DFT results

At the scalar-relativistic LDA level, the cesium–tantalum neutral-atom pair in isolation (lowest electronic state found, relative to the separate atoms) (remark: not checked against measurements; lacks spin-orbit coupling, which matters here) shows an E_int at R = 1.2 Å of 134.8 eV, an E_int at R = 1.3 Å of 90.93 eV, an E_int at R = 1.4 Å of 61.13 eV, an E_int at R = 1.5 Å of 40.65 eV, an E_int at R = 1.6 Å of 26.91 eV and an E_int at R = 1.8 Å of 11.34 eV. At the scalar-relativistic PBE0 level, the antimony–hafnium neutral-atom pair in isolation (lowest electronic state found, relative to the separate atoms) (remark: not checked against measurements) shows an E_int at R = 0.4 Å of 8095.8 eV, an E_int at R = 0.45 Å of 5568.5 eV, an E_int at R = 0.5 Å of 3947.4 eV, an E_int at R = 0.6 Å of 2140.6 eV, an E_int at R = 0.7 Å of 1224.1 eV and an E_int at R = 0.8 Å of 720.6 eV. At the scalar-relativistic CCSD(T) level, the potassium–indium neutral-atom pair in isolation (lowest electronic state found, relative to the separate atoms) (remark: not checked against measurements) shows an E_int at R = 0.3 Å of 6464.0 eV, an E_int at R = 0.35 Å of 4362.3 eV, an E_int at R = 0.4 Å of 3063.2 eV, an E_int at R = 0.45 Å of 2224.5 eV, an E_int at R = 0.5 Å of 1660.1 eV and an E_int at R = 0.6 Å of 977.5 eV. According to scalar-relativistic MP2, the fluorine–calcium neutral-atom pair in isolation (lowest electronic state found, relative to the separate atoms) (remark: not checked against measurements) has an E_int at R = 0.125 Å of 9159.8 eV, an E_int at R = 0.15 Å of 6729.1 eV, an E_int at R = 0.2 Å of 3925.3 eV, an E_int at R = 0.25 Å of 2456.2 eV, an E_int at R = 0.3 Å of 1634.0 eV and an E_int at R = 0.35 Å of 1148.5 eV. According to scalar-relativistic PBE0, the strontium–molybdenum neutral-atom pair in isolation (lowest electronic state found, relative to the separate atoms) (remark: not checked against measurements) has an E_int at R = 2.4 Å of 0.798 eV, an E_int at R = 2.6 Å of 0.481 eV, an E_int at R = 2.8 Å of -0.049 eV and an E_int at R = 3 Å of -0.344 eV. According to scalar-relativistic MP2, the hydrogen–lanthanum neutral-atom pair in isolation (lowest electronic state found, relative to the separate atoms) (remark: not checked against measurements) has an E_int at R = 1.4 Å of 0.160 eV, an E_int at R = 1.5 Å of -0.978 eV and an E_int at R = 1.6 Å of -1.755 eV. According to scalar-relativistic ωB97M-V, the manganese–xenon neutral-atom pair in isolation (lowest electronic state found, relative to the separate atoms) (remark: not checked against measurements) has an E_int at R = 1.3 Å of 52.25 eV, an E_int at R = 1.4 Å of 35.84 eV, an E_int at R = 1.5 Å of 24.84 eV, an E_int at R = 1.6 Å of 17.45 eV, an E_int at R = 1.8 Å of 9.040 eV and an E_int at R = 2 Å of 4.741 eV. At the scalar-relativistic r²SCAN level, the beryllium–germanium neutral-atom pair in isolation (lowest electronic state found, relative to the separate atoms) (remark: not checked against measurements) shows an E_int at R = 0.8 Å of 61.69 eV, an E_int at R = 0.9 Å of 40.26 eV, an E_int at R = 1 Å of 27.18 eV, an E_int at R = 1.1 Å of 18.64 eV, an E_int at R = 1.2 Å of 12.51 eV and an E_int at R = 1.3 Å of 8.177 eV.